Computed values

We ran PET-MAD-S 1.6 (machine-learned potential) on BeHg2ZnTe4 (R3m) and found that its lowest Γ-point phonon frequency excluding acoustic modes (imaginary reported as negative) is 19.50 cm^-1.
We ran rev-vdW-DF2 on HfTiS3Se (Pm) (+1.5% biaxial strain in the (100) plane) and found that its cell volume per atom is 21.6 Å^3/atom.
When In2HfSiO7 (Cm, #8) (uniaxial strain ε = +1.6% along [001]) is calculated with r2SCAN, the computed bandgap is 3.36 eV.
We ran HSE06 on Rh7Ag (Fm-3m, #225) (+2.4% (001) biaxial strain) and found that its cell volume per atom is 14.2 Å^3/atom.
We ran r2SCAN on NiPd5Cd2 (I4/mmm) and found that its cell volume per atom is 15.5 Å^3/atom.
We ran Stillinger-Weber (force field) on Cd5Hg2STe6 (Cm) (remark: without LO-TO splitting) and found that its highest-frequency Γ mode without LO–TO splitting is 340 cm^-1.
We ran r2SCAN+rVV10 on VMo4S4Se6 (P3m1, #156) (remark: doubtful) and found that its cell volume per atom is 19.5 Å^3/atom.
We ran LDA on IrCo6Pt (P-6m2, #187) (remark: without LO-TO splitting) and found that its highest-frequency Γ mode without LO–TO splitting is 295 cm^-1.
We ran vdW-DF-cx on Pt3PdSe8 (R-3m) (+1.8% shear strain between [11-20] and [0001]) and found that its near-Fermi-level density of states (DOS, window half-width ≈ 0.4 eV) is 0.168 states/eV per atom.
When Ta4ReWMnCr (Pmm2, #25) is calculated with r2SCAN, the near-Fermi-level density of states (DOS, window half-width ≈ 0.4 eV) is 0.567 states/eV per atom.
We ran HSE06 on Tl4SiGeS10 (P1, #1) (lattice parameters set to In4SiGeS10 values) (remark: doubtful) and found that its directional harmonic mean hole mass ⟨1/mh*⟩⁻¹ is 0.827 m₀.
We ran N12 on Sc3Te2S2 (C2/m, #12) and found that its near-Fermi-level density of states (DOS, window half-width ≈ 0.2 eV) is 0.476 states/eV per atom.